Calculated properties

Bi3ScS6 [P21/m], conduction electrons / r2SCAN with spin–orbit coupling (remark: The undoped crystal's own electrons and holes change the coefficient by 10 μV/K or more up to 10¹⁹ per cm³ at 900 K, and the second set's often at heavier doping and lower temperature too. Those values hang on the gap, and on giving electrons and holes the same relaxation time. r2SCAN usually makes a gap too narrow. HSE06 gives these bands a gap of 1.07 eV) / Seebeck coefficient at 300 K (doping 1e+21 per cm³): -13 μV/K
Tl2InVCl6 [P-1] / r2SCAN with spin–orbit coupling / orbital moments (spins along [0.48 0.21 1], V): -0.035 μB / orbital moments (spins along [−0.29 1 −0.39], V): -0.033 μB
ScAu2In [P4/mmm], 197Au Mössbauer spectrum / r²SCAN / quadrupole splitting (Au): -0.77 mm/s / field gradient Vzz (Au): -7.28 ×10²¹ V/m² / field gradient's asymmetry (Au): 0.00
BaOs2Si2 [Fddd] / r²SCAN / quadrupole coupling size (Os): 579 MHz / highest NQR line (Os): 297 MHz
cinnabar-type mercury(II) selenide [P3221] / r2SCAN+rVV10 / field gradient Vzz (Hg): -51.1 ×10²¹ V/m² / field gradient's asymmetry (Hg): 0.10 / quadrupole coupling size (Hg): 478 MHz / highest NQR line (Hg): 240 MHz
Al5O3N3 [Pmm2] / r²SCAN / powder d: 0.31 pm/V / largest d with pump and harmonic polarised alike: 0.70 pm/V / Miller ratio: 0.023 pm/V
Ba2Ag2SeS2 [C2/m] / r2SCAN+rVV10 and r2SCAN / hole polaron mass: 1.3 m_e
La8CoIrAu2 [P2/m] / r²SCAN / field gradient Vzz (Ir): 42.2 ×10²¹ V/m² / field gradient's asymmetry (Ir): 0.51
NiPd3S4 [P42/m] / HSE06 with spin–orbit coupling / undoped conductivity over relaxation time (a, 600 K): 0.00027 ×10¹⁸ per Ω m s / undoped conductivity over relaxation time (a, 900 K): 0.016 ×10¹⁸ per Ω m s / undoped conductivity over relaxation time (c, 600 K): 0.00012 ×10¹⁸ per Ω m s / undoped conductivity over relaxation time (c, 900 K): 0.0070 ×10¹⁸ per Ω m s
CaAl2Sb2O7 [R32] / r²SCAN / electron polaron mass: 2.8 m_e / hole polaron mass: 7.1 m_e
Ti3WCo2 [P4/mmm] / r2SCAN with spin–orbit coupling / orbital moments (spins along [110], W): -0.015 μB / orbital moments (spins along [110], Co): 0.051 μB
zinc metagermanate [C2/c] / r²SCAN / hole polaron mass: 5.8 m_e
SrPtZn2 [R-3m] / r²SCAN / field gradient Vzz (Pt): 15.4 ×10²¹ V/m² / field gradient's asymmetry (Pt): 0.00
CdIrCl6 [C2] / r²SCAN / Curie temperature: 106 K / mean field temperature: 152 K / Curie Weiss temperature: 152 K / spin wave stiffness: 356 meV Å² / exchange stiffness: 0.73 pJ/m
Mn2Ga [I4/mmm] / r2SCAN with spin–orbit coupling / orbital moments (spins along c, Mn): 0.010 μB / orbital moments (spins along a, Mn): 0.010 μB
Amm2 BaTiO3(100) on Fm-3m LiH(100) / r2SCAN+rVV10 / interface dipole: 0.39 eV
Ca3Ga2Bi4 [C2/c] / r2SCAN+rVV10 / states at Fermi level with spin-orbit coupling: 0.09 per eV per atom
CoRuF6 [R-3] / r2SCAN+U / rms displacement along one axis at 0 K (Co): 0.043 Å / rms displacement along one axis at 0 K (Ru): 0.034 Å / rms displacement along one axis at 0 K (F): 0.064 Å
Y4CoCu3 [Pmm2] / r²SCAN / Curie Weiss temperature: 344 K
Rb2HgPdCl6 [I4/mmm] / r2SCAN+rVV10 / field gradient Vzz (Hg): -44.4 ×10²¹ V/m² / field gradient's asymmetry (Hg): 0.00
Zr6O11 [Pmm2] / r2SCAN with spin–orbit coupling (remark: The undoped crystal's own electrons and holes change the coefficient by 10 μV/K or more up to 10¹⁸ per cm³ at 600 K and up to 10¹⁹ at 900 K, and the second set's often at heavier doping and lower temperature too. Those values hang on the gap, and on giving electrons and holes the same relaxation time. r2SCAN usually makes a gap too narrow. HSE06 gives these bands a gap of 1.15 eV) / undoped conductivity over relaxation time (c, 300 K): 2.3e-09 ×10¹⁸ per Ω m s
Cu2AuZn3 [Cmmm], 197Au Mössbauer spectrum / r²SCAN / quadrupole splitting (Au): 0.97 mm/s / field gradient Vzz (Au): 9.13 ×10²¹ V/m² / field gradient's asymmetry (Au): 0.10
ordered AlSb0.5As0.5 [P-4m2], antimony antisite on the aluminum site / DD-RSH-CAM / zero phonon line (electron capture at charge +2): 0.82 eV / emission peak if radiative (electron capture at charge +2): 0.60 eV
LaAuO3 [Pbcm] / r²SCAN / field gradient Vzz (Au): 20.0 ×10²¹ V/m² / field gradient's asymmetry (Au): 0.04
glassy O66.67Si33.33, copper-on-silicon substitution, site-averaged / HSE06 (remark: this method missed its lab check; a learned potential made the glass; HSE06 spreads holes too much in silica) / vertical level above valence band (charge 0 to -1): 4.43 eV / vertical level below conduction band (charge 0 to -1): 3.04 eV / vertical level above valence band (charge -1 to 0): 1.19 eV / vertical level below conduction band (charge -1 to 0): 6.30 eV / vertical level above valence band (charge -1 to -2): 5.94 eV / vertical level below conduction band (charge -1 to -2): 1.55 eV
Cu2Ag3Au2 [Cmmm] / r²SCAN / field gradient Vzz (Au): -13.6 ×10²¹ V/m² / field gradient's asymmetry (Au): 0.18
Fe3Ir2 [C2/m] / r²SCAN / field gradient Vzz (Ir): -6.03 ×10²¹ V/m² / field gradient's asymmetry (Ir): 0.27 / quadrupole coupling size (Ir): 119 MHz / highest NQR line (Ir): 60.2 MHz
Ca2Pt3AuAl4 [P-4m2], 197Au Mössbauer spectrum / r²SCAN / quadrupole splitting (Au): 1.64 mm/s / field gradient Vzz (Au): 15.5 ×10²¹ V/m² / field gradient's asymmetry (Au): 0.00
SrYPt2 [P4/mmm] / r²SCAN / field gradient Vzz (Pt): -4.76 ×10²¹ V/m² / field gradient's asymmetry (Pt): 0.00
Bi3In5S12 [C2/m] / r2SCAN with spin–orbit coupling / undoped Seebeck coefficient (second, 900 K): -61 μV/K
ordered InSb0.25As0.75 [P-43m], In 3d5/2 core-level photoemission / HSE06 / binding energy from the Fermi level: 441.45 eV
Ba2Sr3Bi3 [P63/mcm] / r2SCAN+rVV10 / electrons outside the atoms per formula unit: 0.23